Simulation summary

When TiMoN2 (P-6m2) (at the lattice parameters of HfMoN2) is calculated with DFT-PBEsol, the mean nearest-neighbour (NN) spacing is 2.084 Å and the mean distance d_avg of the 5 nearest atoms from the Ti site is 2.127 Å. When Nb2Ge3C5 (R3m) (on the lattice of Nb2Si3C5) is calculated with DFT-PBEsol, the mean nearest-neighbour (NN) spacing is 1.952 Å and the mean distance d_avg of the 4 nearest atoms from the Ge site is 1.937 Å. We ran DFT-PBEsol on TiTaNi2Al4 (Pmm2) (+0.75% shear strain between [001] and [010]) and found that its mean nearest-neighbour (NN) spacing is 2.545 Å, its shortest Al–neighbor distance in the first coordination shell is 2.437 Å and its longest Al bond length in the first coordination shell is 3.188 Å. We ran DFT-PBEsol on Cu2InGaO4 (P-3m1) (+1.12% shear strain between [1-100] and [0001]) and found that its mean nearest-neighbour (NN) spacing is 1.899 Å, its shortest Ga–neighbor distance in the first coordination shell is 2.046 Å and its longest Ga bond length in the first coordination shell is 2.048 Å.